Computed values

- (100) MnRh$_5$Cu$_2$ surface [I4/mmm, #139], 7.5 Å thin film: DFT-PBEsol work function φ 5.02 eV
- AuAl7 [Fm-3m], Ge substituting for Al (next to 12 Al), 1 in 56: optB88-vdW (remark: doubtful) electronic density of states near the Fermi level (within about 0.4 eV) 0.367 states/eV per atom
- Ti$_3$SiN$_2$ [P6$_3$/mmc, #194], neutral Ti vacancy (VTi) (3-fold site), 48-atom supercell: DFT-r2SCAN mean outward relaxation of the nearest neighbours around the defect 0.055 Å, greatest distance moved by any host atom 0.121 Å
- HfCoSi [Pnma], neutral Si interstitial, 24-atom cell, from the pure elements: PET-OMat-S (machine-learned potential) formation energy 3.06 eV
- (001) antiferroelectric NaCN surface, 9.7 Å thin film: DFT-HSE06 ionization energy 8.12 eV
- Sc$_4$BiTe$_3$ [I4/mmm, #139]: DFT-PBEsol cell volume per atom 24.8 Å³/atom
- Mg$_3$NbCo$_8$ [P3m1, #156], neutral Co vacancy (VCo) (site 4 of 4), 36-atom supercell: DFT-r2SCAN electronic density of states near the Fermi level (within about 0.4 eV) 0.821 states/eV per atom, spin polarization near the Fermi level -46.87 %, total magnetization of the cell 34.83 μB, largest on-site spin moment 1.852 μB
- AgBa6N [R-3]: DFT-HSE06 electronic density of states near the Fermi level (within about 0.4 eV) 0.883 states/eV per atom
- NaSr$_2$LaS$_4$ [P2/m, #10], neutral S vacancy (VS) (next to 2 La, 1 Na and 3 Sr), 32-atom supercell: DFT-HSE06 calculated max. energy gap near E$_F$ 2.184 eV, calculated occupied-unoccupied gap 0.164 eV, total magnetization of the cell 0.000 μB, largest on-site spin moment 0.001 μB
- Pt5PdCo4Ni2 [Imm2]: PET-OMat-S (machine-learned potential) G$_{Hill}$ 93.76 GPa, E$_{VRH}$ 237.8 GPa, largest normal-mode wavenumber at the simulation cell's Brillouin-zone center 234.7 cm-1, Poisson's ratio ν$_H$ in the Hill approximation 0.268, longitudinal sound velocity v$_l$ (polycrystalline) 4.461 km/s, v$_t$ (polycrystal) 2.511 km/s
- (11$\bar{2}$0) NaLi$_4$NBr$_2$ surface [R$\bar{3}$m, #166], 5.7 Å thin film: MGGAC conduction band minimum below the vacuum level 1.11 eV
- YAgAl$_2$ [C2/m, #12], neutral Al vacancy (VAl), 36-atom supercell: DFT-HSE06 electronic density of states near the Fermi level (within about 0.4 eV) 0.428 states/eV per atom
- Zr$_2$In [P6$_3$/mmc, #194]: PET-OMAD-S (machine-learned potential) (remark: without LO-TO splitting) highest-frequency Γ mode without LO–TO splitting 201 cm-1
- (110) CoCuInBi surface [Pmc2$_1$, #26], 9.7 Å thin film: WC (remark: doubtful) electronic density of states near the Fermi level (within about 0.2 eV) 0.791 states/eV per atom
- BaSrTi$_2$O$_6$ [R3m, #160]: N12 elastic stiffness c44 39.00 GPa, Poisson's ratio ν$_H$ in the Hill approximation 0.307, longitudinal sound velocity v$_l$ (polycrystalline) 5.931 km/s, v$_t$ (polycrystal) 3.130 km/s, θ$_D$^el 451.7 K
- (100) ordered AlAs$_{0.2}$Sb$_{0.8}$ surface [Imm2, #44], 4.3 Å thin film: MS-PBEl calculated minimum vertical band gap 1.817 eV
- Sc$_2$TaNbO$_8$ [P2, #3], Cd dopant on a Sc site (CdSc) (site 2 of 2), substituted fraction x = 1/4: WC total magnetization of the cell 0.993 μB, largest on-site spin moment 0.088 μB
- Li$_2$BaSrBi$_2$ [P$\bar{3}$m1, #164]: PET-OMat-S (machine-learned potential) cell volume per atom 31.9 Å³/atom
- (010) HfCoAs surface [Pnma, #62], 9.4 Å thin film: DFT-PBEsol work function φ 4.29 eV
- (110) MnFe$_2$CoNi$_2$ surface [P4/mmm, #123], 6.9 Å thin film: DFT (LDA) (remark: doubtful) electronic density of states near the Fermi level (within about 0.2 eV) 1.179 states/eV per atom
- LN-type ZnSnO$_3$, Mg dopant on a Zn site (MgZn), substituted fraction x = 1/8: evGW0@r²SCAN calculated max. energy gap near E$_F$ 3.509 eV, calculated occupied-unoccupied gap 3.509 eV; vs lab value: undoped ZnSnO3 (R3c): band gap = 3.4 eV
- HgAsP [R3m, #160], Se dopant on a P site (SeP), substituted fraction x = 1/16: PBEsol+D3(BJ) (remark: doubtful: it includes the strain energy of another functional's geometry) substitutional energy -0.97 eV
- SrIr5Zn7 [C2], neutral Zn vacancy (next to 4 Ir, 1 Sr and 5 Zn), 26-atom cell: DFT-r2SCAN mean outward relaxation of the nearest neighbours around the defect 0.004 Å, greatest distance moved by any host atom 0.421 Å
- ZrTiFe2 [P4/mmm], neutral Ti vacancy, 32-atom cell, from the pure elements: DFT-PBEsol formation energy 4.26 eV